First-principles data

α-Si3N4 (P31c), Ag_{i} defect | DFT-r2SCAN (remark: this charge state isn't settled) | minimum Ag–Si interatomic distance in charge state -1 2.51 Å | minimum Ag–N interatomic distance in charge state -4 2.48 Å
isolated neutral Ni–Ag atom pair, lowest-lying state found, classical elastic scattering, repulsive part of the interaction, vs. relative kinetic energy | scalar-relativistic ωB97M-V (remark: not checked against measurements) | momentum-transfer cross section at 100 eV 4.17 Å² | momentum-transfer cross section at 300 eV 2.60 Å² | momentum-transfer cross section at 1000 eV 1.42 Å² | momentum-transfer cross section at 3000 eV 0.776 Å²
Pca2_1 HfO2:Al with 6.25% Al on the cation sublattice and 1.56% compensating plus 3.12% uncompensated V_O on the O sublattice, fully relaxed, single Hf30Al2O61 SQS | r2SCAN+rVV10 | effective coordination of Al atoms 5.1 | average bond distance of Al to its bonded neighbors 1.895 Å | effective coordination of Hf atoms 6.4 | average bond distance of Hf to its bonded neighbors 2.124 Å | effective coordination of O atoms 3.3 | average bond distance of O to its bonded neighbors 2.105 Å
clean GaN(11-20), reaction SiH4(g) → SiH3* + H* (dissociative adsorption; SiH3 goes to the N atom and H to the Ga atom) at two bonded surface atoms (bare Ga and bare N), 1.14 nm² cell | transition-state theory on r2SCAN+rVV10 (remark: this method missed its lab check on barriers) | log₁₀ of the rate of crossing the barrier from the gas, per free site, in s⁻¹, at p = 1 Torr and T = 700 °C 3.1 | log₁₀ of the rate of crossing the barrier from the gas, per free site, in s⁻¹, at p = 1 Torr and T = 900 °C 3.0 | log₁₀ of the rate of crossing the barrier from the gas, per free site, in s⁻¹, at p = 1 Torr and T = 1100 °C 3.0 | base-10 logarithm of the rate constant (s⁻¹) at 700 °C, with the adsorbed state as the initial state 10.6 | base-10 logarithm of the rate constant (s⁻¹) at 900 °C, with the adsorbed state as the initial state 11.0 | base-10 logarithm of the rate constant (s⁻¹) at 1100 °C, with the adsorbed state as the initial state 11.3
V_O+2H complex in a-InGaZnO (In:Ga:Zn = 3:1:1), site-averaged | DD-PBE0 (remark: a learned potential made the glass; not checked against measurements; a larger cell would probably lower r2SCAN's barrier at most sites) | lowest single-step barrier for H2 formation from two metal-bound H atoms in charge state 0 1.21 eV
Si2N2O (Cmc21), Fe on Si's site, charge -2, spin 2, about C1 symmetry, nucleus: N with 2 Si at 1.64 Å and 1 Fe at 1.98 Å, 1.98 Å from the atom with the most spin, mean of 2 alike | PBEsol on HSE06 geometries | ¹⁴N isotropic hyperfine coupling constant 2.98 MHz | axial part b of the ¹⁴N hyperfine interaction (A∥ = a_iso + 2b) 0.61 MHz | ¹⁴N nuclear quadrupole coupling constant 0.99 MHz | spin density integrated over the atom's Voronoi cell 0.095 electrons
isolated neutral Rb–Sr atom pair, lowest-lying state found, classical elastic scattering, repulsive part of the interaction, vs. relative kinetic energy | scalar-relativistic ωB97M-V (remark: not checked against measurements) | momentum-transfer cross section at 100 eV 5.37 Å² | momentum-transfer cross section at 300 eV 3.12 Å² | momentum-transfer cross section at 1000 eV 1.57 Å² | momentum-transfer cross section at 3000 eV 0.823 Å²
TiAl3 (I4/mmm), Hf migration by the vacancy mechanism, on Al's site, paired with a vacancy of Al | DFT-r2SCAN (remark: not checked against measurements; an upper bound; activation energies built on it missed their lab check) | migration barrier within the (001) plane 1.85 eV | E_m (3D), upper bound 2.45 eV | E_saddle,max (solute hops) − E_min (solute–vacancy pair) 0.91 eV